Simulation summary

When PtPd2Al(101) surface (space group I4/mcm) (d_slab = 11.1 Å) is calculated with r2SCAN+SOC, the mean density of states in a window of roughly ±0.2 eV centred on E_F is 0.557 states/eV per atom.